| Compound | Space group | Theory | Absorption cross section per particle volume (C_abs/V) for a small sphere immersed in water, 400 to 700 nm [μm²/μm³] | Absorption cross section per particle volume (C_abs/V) for a small sphere immersed in water, 700 to 1350 nm [μm²/μm³] |
|---|---|---|---|---|
| W₂Rh₉Cu | P4/mmm, No. 123 | DFT (r2SCAN) | 6.6 | 2.3 |
| TiRhIrGe | I-4m2 | DFT (r2SCAN) | 7.0 | 2.8 |
| RhPt₅B₃ | C2/m, No. 12 | DFT (r2SCAN) | 17 | 5.1 |
| SrMgIrGe₂ | I4̄m2, No. 119 | DFT (r2SCAN) | 19 | 10 |
| Sn₂Se₂S | Cmc2₁, No. 36 | r2SCAN+rVV10 | 9.4 | 5.3 |
| Y₂Si | Cmcm, No. 63 | DFT (r2SCAN) | 17 | 5.9 |
| TiSnS₂ | P6₃/mmc, No. 194 | DFT (r2SCAN) | 24 | 6.7 |
| Ca₂RhAgC | P4/mmm, No. 123 | DFT (r2SCAN) | 24 | 6.7 |
| V₂MoAu | P4/nmm, No. 129 | DFT (r2SCAN) | 10 | 2.7 |
| Ag₆CuSe₄ | I4̄2m, No. 121 | DFT (r2SCAN) | 9.7 | 11 |
| YRh2Zn2 | P4/mbm | DFT (r2SCAN) | 15 | 4.0 |
| TiRhAu | Cmcm, No. 63 | DFT (r2SCAN) | 10 | 4.1 |
| HfCrAl₅ | P4/mmm, No. 123 | DFT (r2SCAN) | 13 | 7.1 |
| YNiAl₂ | Cmmm, No. 65 | DFT (r2SCAN) | 24 | 6.1 |
| Zr₄Ni₂Ga₅ | P2/m, No. 10 | DFT (r2SCAN) | 12 | 5.1 |
| Zn₇Ga₄Al | P3̄m1, No. 164 | DFT (r2SCAN) | 4.4 | 0.91 |
| Rh₃In₂Se₂ | R3̄m, No. 166 | DFT (r2SCAN) | 15 | 4.3 |
| ordered Zr₀.₅Ti₀.₅Mn | P4/mmm, No. 123 | DFT (r2SCAN) | 17 | 7.5 |
| NdMg₂Cu₉ | P6₃/mmc, No. 194 | DFT (r2SCAN) | 22 | 2.3 |
| zeta-Cu₁₀Sn₃ | P6₃/m, No. 176 | DFT (r2SCAN) | 15 | 4.3 |
| Ta₂RhAu | P4mm, No. 99 | DFT (r2SCAN) | 8.9 | 4.6 |
| PdGa₅ | I4/mcm, No. 140 | DFT (r2SCAN) | 7.2 | 2.3 |
| TiRh3Ga2 | Cmmm | DFT (r2SCAN) | 9.1 | 5.0 |
| Cu10ZnAl6 | P-31m | DFT (r2SCAN) | 13 | 4.7 |
| CaCu₂As₂ | I4/mmm, No. 139 | DFT (r2SCAN) | 13 | 8.7 |
| La₃Rh₃Ga₈ | C2/m, No. 12 | DFT (r2SCAN) | 15 | 4.3 |
| PrAgSb2 | P4/nmm | r2SCAN+rVV10 | 14 | 6.6 |
| Sc₂ZnGa₃ | Fmmm, No. 69 | DFT (r2SCAN) | 13 | 5.7 |
| La2ScRh3As4 | P-4m2 | DFT (r2SCAN) | 15 | 8.0 |
| Ho5Ir3 | P63/mcm | DFT (r2SCAN) | 14 | 4.2 |
| SrAg₂In | P6₃/mmc, No. 194 | DFT (r2SCAN) | 36 | 5.7 |
| Ba₂Pt₄Sn₃As | P4̄m2, No. 115 | DFT (r2SCAN) | 28 | 5.2 |